Computed values

With r2SCAN+rVV10//rev-vdW-DF2, we obtain for the reaction CH2CNH* → CHCNH* + H* on Pt(111) (remark: not checked against measurements) an energy of reaction with all species adsorbed separately of 0.07 eV.

With LAK on r2SCAN geometries, we obtain for an In atom (bonded to 6 O at 2.08 to 2.28 Å) in a-In–Ga–Zn–O with cation ratio In:Ga:Zn = 2:1:1 (defect-free, melt-quenched sample 8) (remark: such values missed their lab check, which had only other elements; a learned potential made the glass) a QCC C_Q for In-115 of 104 MHz.

With HISS, we obtain for near-interfacial V_O defect with one N atom added, a-Al2O3 on a-InGaZnO4 (z = 0.6 Å into amorphous Al2O3, with z = 0 at interface 1) (remark: one site in one model; a lower structure may be missing; the passivant doesn't stay bonded at the defect; includes a wider rearrangement of the stack; an unsure charge correction; its depth differs with its charge; not checked against measurements) an energy released on binding a free N atom, with the Fermi level at the valence-band maximum of amorphous InGaZnO4 of 8.94 eV and an energy gain on capture of a free N atom (positive if bound), Fermi level at the centre of the a-InGaZnO4 gap of 3.61 eV.

Calculations on the band of the antisymmetric C-H stretch of CH3 bonded to In (4 modes per cell) at the reacting site after the step InMe3 → InMe2* + Me* on bare Ru(0001) (1.0 nm² cell) with r2SCAN+rVV10 (remark: such values missed their lab check in r2SCAN+rVV10; the product may have lower forms) yield a harmonic wavenumber of the lowest mode in the band of 3117 1/cm and a highest harmonic normal-mode frequency within the band of 3124 1/cm.

With r2SCAN, we obtain for the V_Al–C_i complex in Al5W in P6322 (Al vacancy on the 2d site) (remark: not checked against measurements) a formation energy relative to the most stable C site in the extreme Al-rich limit, where a native defect has zero formation energy of 1.58 eV, a formation energy relative to the most stable C site in the extreme W-rich limit, where a native defect has zero formation energy of 1.05 eV and a formation energy above that of the most favorable C site, for chemical potentials at the middle of their allowed range of 1.32 eV.

With r2SCAN+rVV10, we obtain for antipolar orthorhombic (Pbca) HfO2 with Ca on 6.25% of the cation sites and compensating vacancies on 3.12% of the O sites (clamped to the polar phase's (001) plane at 0% biaxial strain, in its own lowest orientation, one quasi-random Hf30Ca2O62 cell) a crystal volume per cation-sublattice site of 33.40 Å³ and a σ_in-plane, mean (+ tensile, − compressive) of 1.5 GPa.

Calculations on the F_i–P_N complex in wurtzite gallium nitride (N↑ − N↓ equivalent to 1 μB at q = +2 and 0 μB at q = +1, higher-lying local minimum at q = +1) with HSE06 (remark: it has rearranged away from the named sites; one charge is never the lowest (negative U)) yield a ΔQ (+2/+1) of 2.97 amu^½ Å and a maximum displacement of any atom between the q = +2 and q = +1 geometries of 0.37 Å.

With harmonic transition-state theory on optB88-vdW//rev-vdW-DF2, we obtain for the reaction HCHO* → CH2* + O* on Ir(111) precovered with 3.1 acac per nm² (1.61 nm² cell, acac: acetylacetonate) (remark: the same calculation in rev-vdW-DF2 missed its lab check on clean surfaces' barriers; the layer has a lower arrangement that the search missed; the barrier may be too high, as the path starts above the reactants' lowest state; the search may have missed a lower arrangement of the layer) a log10 of the reactive sticking probability at 300 °C, assuming no blocking by the layer of -11.7.

Calculations on indium arsenide (InAs) in F-43m (under [221] uniaxial tensile stress) with r2SCAN yield an ε_trans (⊥ load, ⊥ [1-10]) at ε_axial = +1% of -0.4 %, an ε_trans (⊥ load, ⊥ [1-10]) at ε_axial = +2.5% of -1.1 %, an ε_trans (⊥ load, ⊥ [1-10]) at ε_axial = +5% of -2.1 %, an ε_trans (⊥ load, ⊥ [1-10]) at ε_axial = +7.5% of -3.3 %, an ε_trans (⊥ load, ⊥ [1-10]) at ε_axial = +10% of -4.4 % and an ε_trans (⊥ load, ⊥ [1-10]) at ε_axial = +12.5% of -5.6 %.

With r2SCAN+rVV10, we obtain for ZB AlN containing 25% magnesium and 25% germanium (cation basis) (cell and ions relaxed to zero stress, single Al24Mg12Ge12N48 SQS cell) (remark: not checked against measurements) a unit-cell parameter a of 4.456 Å.

Calculations on an H-occupied O vacancy in amorphous Ga-Sn oxide with Ga:Sn = 1:1 (n = 6 electron-trap sites, E_F = E_CBM) with HSE06 (remark: a learned potential made the glass; not checked against measurements) yield a proportion of sites with equilibrium charge state +1 of 100 %.

With RPBE//rev-vdW-DF2, we obtain for the reaction hfac* + H2O* → Hhfac* + OH* on Rh(100) (Hhfac: hexafluoroacetylacetone (enol), hfac: hexafluoroacetylacetonate) (remark: a lower minimum lies just before the saddle) an activation barrier with respect to the separately adsorbed reactants of 0.22 eV.

With ωB97M-V/SMD//B3LYP-D4, we obtain for the first transition state in the aqueous cleavage of the Ga-O bond of GaCl2(H2O)-OGa(OH)2(H2O) (a cluster model of Ga2O3) by F⁻ (3 further explicit waters, etchant at 1 mol/L, a path on which the metal first binds the new group; at this point: Ga-F forms) a Ga-O Wiberg bond order (bond to the leaving group) of 0.49, an IAO atomic charge at the Ga centre of 1.04 e, an IAO charge q(O) of the leaving atom of -0.83 e and a Wiberg bond order (WBO) of the forming gallium–fluorine bond of 0.14.

With HSE06, we obtain for polar orthorhombic (Pca21) Hf0.5Zr0.5O2 with Sr on 6.25% of the cation sites and W on 6.25% of the cation sites (cell and ions relaxed to zero stress, single Hf14Zr14Sr2W2O64 SQS cell, single-domain state, 1 along the long axis, 3 along P measured from the fluorite phase) (remark: not checked against measurements) a piezoelectric modulus d33 of -2.3 pm/V, a piezoelectric modulus d31 of -12.4 pm/V, a piezoelectric modulus d32 of -1.7 pm/V, a piezoelectric modulus d15 of -7.1 pm/V, a piezoelectric modulus d24 of 6.0 pm/V and an effective d33,f of a film clamped by its substrate, along c of -5.16 pm/V.

Calculations on an In atom (with a share of the trapped electrons; neighbours O at 2.13, 2.24, 2.25, 2.26 and 2.31 Å; nearest metal In at 2.89 Å; 2.47 Å from the defect) at an O vacancy holding one H (charge -1; as H on metal; the missing O was bonded to 4 In; nearest metals In at 2.1 Å, In at 2.1 Å, In at 2.5 Å, In at 2.6 Å and In at 2.8 Å) in a-In–Ga–Zn–O with cation ratio In:Ga:Zn = 3:1:1 with LAK on r2SCAN geometries (remark: such values missed their lab check, which had only other elements; a learned potential made the glass; it may ionize in a larger cell; metals trap two of the electrons, and in HSE06 such forms are almost never as stable as charge +1) yield a QCC C_Q for In-115 of 182 MHz and an asymmetry η_Q of the quadrupole coupling tensor of 0.18.

Calculations on Mn substituting for Sc at the coincidence interface of Al3Sc(111) with Ta-terminated WC-type TaN(0001) (one solute atom per 0.87 nm², matched at 1:4 surface cells, rotated by 0°, TaN strained by -1.6% and -1.6%) with r2SCAN (remark: not checked against measurements; an idealized interface, with no sites tried inside the TaN) yield an energy of the solute at its most stable segregation site minus that on a substitutional site in bulk Al3Sc of -0.62 eV.

Calculations on the loss of one H atom from adsorbed CH3CCH to the Al/Ru-terminated RuAl(110) surface, leaving CH2CCH* and H* with harmonic transition-state theory on rev-vdW-DF2 (remark: this method missed its lab check on barriers) yield a log10(k_1/s⁻¹), forward step, T = 200 °C of 4.9, a log10(k_1/s⁻¹), forward step, T = 300 °C of 6.4, a log10(k_1/s⁻¹), forward step, T = 400 °C of 7.4, a 300 °C reverse rate constant per site at unit coverages, log10(k/s⁻¹) of 8.1 and a reactive sticking coefficient at 300 °C (log10) of 0.0.

Calculations on polar orthorhombic (Pca21) Hf0.5Zr0.5O2 with Sr on 3.12% of the cation sites and W on 3.12% of the cation sites (stress-free, one quasi-random Hf15Zr15SrWO64 cell) with r2SCAN+rVV10 yield a one third of the trace of the static dielectric tensor at fixed strain of 24.1, a clamped static relative permittivity along a (long axis) of 21.0, a low-frequency dielectric constant along [010], clamped cell of 26.0 and a static k value along the polar c axis at fixed strain of 25.4.

Calculations on solid Sr(C2H12B2N)2(dme) (C2H12B2N has SMILES [BH3-][N+]([BH3-])(C)C) (hypothetical molecular crystal, P-1, primitive cell containing 4 f.u., structure prototype: the Ca analog) with rev-vdW-DF2 (remark: this method missed its lab check on differences between like compounds; this functional's sublimation energies depend on the pseudopotentials) yield a static sublimation energy without vibrational contributions of 129.4 kJ mol⁻¹, an enthalpy of sublimation at 298 K, estimated as the static sublimation energy minus 2RT of 124.4 kJ mol⁻¹, a cohesive energy of the crystal relative to unrelaxed molecules of 139.9 kJ mol⁻¹ and a ΔE_intra (crystal conformation → relaxed gas-phase conformation) of -10.6 kJ mol⁻¹.

Calculations on gaseous HfC10H27N3Si in the saturated vapor over solid Hf2(C6H15NSi)2(NMe2)4 (C6H15NSi has SMILES CC(C)(C)[Si](C)(C)[N-2]) (P21/c molecular crystal with 2 formula units in the primitive unit cell) with PBE0-D4//rev-vdW-DF2 (remark: the same calculation in rev-vdW-DF2 missed its lab check on differences between like compounds; melting and decomposition are ignored; this method overstates metal-organics' vapor pressures, on average over tenfold) yield a vapour-phase mole fraction at the temperature where the vapour pressure reaches 1 Torr of 4.3e-35.

With HSE06, we obtain for a Rh_Sn center in cassiterite (tin dioxide) (charge 0, spin 1/2, about D2h symmetry, nucleus: O with 1 Rh at 1.97 Å and 2 Sn at 2.10 Å, 1.97 Å from the atom with the most spin, mean of 2 alike) an atomic p spin population ρ_p (PAW sphere) of 0.077 electrons.

Calculations on an Os_In center in bixbyite indium oxide (In site with O coordination number 6 and average bond distance 2.18 Å, supercell moment 3 μB for charge +2, 2 μB for charge +1) with r2SCAN (remark: the host also self-traps holes; such values missed their lab check) yield a PL band width W(0 K) for hole capture by the +1 state of 0.43 eV.

With r2SCAN on r2SCAN+rVV10 geometries, we obtain for the reaction Ge-O + HBr → Ge-Br + H-O of one molecule with one Ge-O bond in a-GeO2 (single 1.75 Å bond picked for low TS energy, attacked Ge 4-fold coordinated by O, leaving O 2-fold coordinated by Ge, bond angle at that O 127°) (remark: barely checked against measurements; a learned potential made the glass; probably about 0.2 eV too low, to judge by coupled cluster on molecules; the highest of 2 saddles) a transition state energy E_TS (referenced to the free gas and pristine glass) of 0.21 eV and a transition-state energy above the molecule's lowest state beside the bond of 0.46 eV.

With harmonic transition-state theory on rev-vdW-DF2, we obtain for the SiHI2–H bond-breaking step SiH2I2* → SiHI2* + H* on Si-terminated TaSi2(10-12) with 7.9 CH3O nm⁻² preadsorbed (supercell area of 1.53 nm²) (remark: this method missed its lab check on clean surfaces' barriers; the surface itself rearranges; the layer rearranges into a lower form than its reference; an adsorbed state may be short-lived; it may split as it lands; the layer has a lower arrangement that the search missed; counts from the reactant's rearranged layer; the top may be too high, as its layer is in a higher form than the reactant's; the search may have missed a lower arrangement of the layer; may include a further rebuilding of the surface) a log10(k_1/s⁻¹), forward step, T = 200 °C of -2.4, a log10(k_1/s⁻¹), forward step, T = 300 °C of 0.2 and a log10(k_1/s⁻¹), forward step, T = 400 °C of 2.0.